Calculated properties

crystal; space group; system; theory; remark; E_b (positive if bound) [eV]
Cu; Fm-3m; interstitial H paired with Ti substituting for Cu, 108-site supercell, 1.96 Å apart, sharing 4 host neighbours, H beside 5 Cu; PBEsol on rescaled r2SCAN geometries; not checked against measurements; 0.092